Computed values

SrAgTeF (space group P4/nmm), (100) surface, ending in SrAgTeF over SrAgTeF by DFT-r2SCAN => occupied surface-state energy relative to the VBM 0.67 eV, mean tensile surface stress (τ11 + τ22)/2 -0.5 N/m
TiAl3 (space group I4/mmm), dilute Bi solute by DFT-r2SCAN (remark: it replaces Al; with a chemical potential of -0.34 eV for the replaced atom) => solution energy referenced to the solute's elemental chemical potential 1.19 eV
tetragonal CoO4Sb2(2 1 0) surface (space group P4_2/m, tetragonal), outermost layer 2 O (out of SbO2), subsurface Sb (out of SbO2), Sb (out of SbO2), O, O (out of SbO2) and 2 Co, from the bulk band edges by r2SCAN+U => ionization potential (IP) 6.33 eV
Ca2AgBiS4 (space group Fmm2), Tb on Ca's site by r2SCAN with HSE06 band edges (remark: 4f levels left out) => charge-state transition level (0/1+) referenced to the VBM 1.31 eV, charge-state transition level (0/1+) under the CBM 0.00 eV
cubic O8Sr6Ti (space group Fm-3m, cubic), Ti-site vacancy by r2SCAN with HSE06 band edges => zero-phonon energy for electron capture at a centre of charge -3 2.57 eV, Franck–Condon shift for electron capture at charge -3 0.82 eV, ⟨ħω⟩ (e⁻ capture, initial q = -3) 37 meV, lower bound to the Huang-Rhys S factor for electron capture at a centre in charge state -3 22.3, classical electron capture barrier for charge state -3 0.93 eV, PL band maximum ħω_max for radiative capture of a CBM electron in charge state -3 1.75 eV
Ca2In9Ga (space group P4/mmm), (101) surface, ending in Ga (out of InGa) over half a plane of In and CaIn and, on the other side, ending in half a plane of In over In (out of InGa) and 2 In by DFT-r2SCAN => avg. surface energy γs 0.53 J/m², directionally averaged mean tensile surface stress f 0.9 N/m
tetradymite-type Bi2SeTe2 by r2SCAN+rVV10 => Bi–Te nearest-neighbor distance 3.04 Å, Bi–Se nearest-neighbor distance 3.10 Å
chalcopyrite-ordered As2GaIn(1 1 0) surface, outermost layer As, subsurface InGa by r2SCAN+rVV10 => surface relaxation Δz of the outer As atoms (relative to the slab center, outward positive) 0.24 Å
cubic SSe7Zn8 (space group F-43m, cubic), neutral Se-site vacancy, Wyckoff position 4a at (0, 0, 0), Se-rich limit by DFT-r2SCAN => ΔEf without atomic relaxation 4.54 eV, change in total magnetic moment 0.0 Bohr magnetons
alpha-PdSnYb(10-10) surface, outermost layer Sn, subsurface Pd by DFT-r2SCAN => workfunction 4.39 eV
monoclinic STaTe (space group P2_1/m, monoclinic) by r2SCAN+rVV10 => E_exfol 19.7 meV Å⁻², layer exfoliation energy (ΔE_exf) 71 meV/atom, interlayer binding energy for an energetically more favourable stacking 23.3 meV Å⁻², monolayer DOS at EF 0.35 per eV per atom, Φ_monolayer 4.69 eV
alpha-quartz silicon dioxide (space group P3_221, trigonal), O-site C neighboring Si-site Ga by DFT-r2SCAN (remark: C_O–Ga_Si(+1) has rearranged away from the named sites; C_O–Ga_Si can rearrange into a lower defect) => metastable charge-state transition level (1+/2+) referenced to the VBM 0.33 eV
cubic Ba2InIrO6(1 0 0) surface (space group Fm-3m, cubic), outermost layer InIrO4, subsurface O by DFT-r2SCAN => workfunction 4.55 eV
tetragonal molybdenum monophosphide (MoP) (space group I4_1md, tetragonal), (1 0 1)-oriented surface, outermost layer half a plane of P, subsurface Mo and, on the other side, outermost layer half a plane of P, subsurface P and Mo by DFT-r2SCAN => avg. surface energy γs 2.31 J/m², directionally averaged mean tensile surface stress f 2.2 N/m
HgCd3Se4 (space group P-43m), Hg vacancy by r2SCAN+rVV10 with HSE06 band edges => no. of unpaired electrons for defect charge +2 0.00, no. of unpaired electrons for defect charge -1 1, no. of unpaired electrons for defect charge -2 0.00
alpha-Al2O3 (space group R-3c), Mg on Al's site next to interstitial Cu by DFT-HSE06 (remark: the host may rearrange around Mg_Al–Cu_i(-2); Mg_Al–Cu_i can rearrange into a lower defect) => magnetic moment (q = -2) 0 Bohr magnetons
orthorhombic Ba7Ge6(0 0 1) surface (space group Pnma, orthorhombic), outermost layer 6 Ba, subsurface Ge, Ge and BaGe2 by DFT-r2SCAN => workfunction 1.78 eV
orthorhombic AlMoO4(0 1 0) surface (space group Cmmm, orthorhombic), outermost layer O, subsurface AlMoO2, from the bulk band edges by DFT-HSE06 => ionization potential (IP) 6.90 eV
triclinic CuO6Y3 (space group P-1, triclinic), Y-site Zr, on the 1a site, fractional coordinates 0, 0, 0 by DFT-HSE06 (remark: further charges may be stable) => charge-state transition level (0/1+) referenced to the VBM 1.17 eV, charge-state transition level (0/1+) under the CBM 1.08 eV
trigonal Ba3Mn2O9W(10-10) surface (space group P-3m1, trigonal), outermost layer half a plane of O, subsurface BaMnO, 2 O and BaWO by DFT-r2SCAN => surface relaxation Δz of the outer O atoms (relative to the slab center, outward positive) -0.06 Å
tetragonal AgBiF4 (space group P4/mmm, tetragonal), interstitial Ag by r2SCAN with HSE06 band edges => charge-state transition level (0/1+) referenced to the VBM 3.56 eV, charge-state transition level (0/1+) under the CBM 0.25 eV
GaSbO3 (space group R-3) by r2SCAN+rVV10 => electron affinity (EA) of a single layer 1.26 eV, monolayer thickness excluding van der Waals radii 4.07 Å, relaxation strain of the exfoliated layer 0.0 %, stacking period per layer in the parent crystal 6.75 Å, shortest interlayer contact distance d_min 3.94 Å
orthorhombic Ba2GaTe5Y (space group Cmc2_1, orthorhombic), Te-site vacancy, on the 4a site, fractional coordinates 0, 0.5, 0.92 by r2SCAN+rVV10 with HSE06 band edges (remark: further charges may be stable) => zero-phonon energy for electron capture at a centre of charge +2 0.59 eV, Franck–Condon shift for electron capture at charge +2 0.40 eV, ⟨ħω⟩ (e⁻ capture, initial q = +2) 10 meV, lower bound to the Huang-Rhys S factor for electron capture at a centre in charge state +2 39.6, classical electron capture barrier for charge state +2 0.02 eV
orthorhombic Bi2O9W2 (space group Pbcn, orthorhombic), W-on-Bi antisite by r2SCAN with HSE06 band edges (remark: further charges may be stable) => no. of unpaired electrons for defect charge +3 0.00, no. of unpaired electrons for defect charge +2 1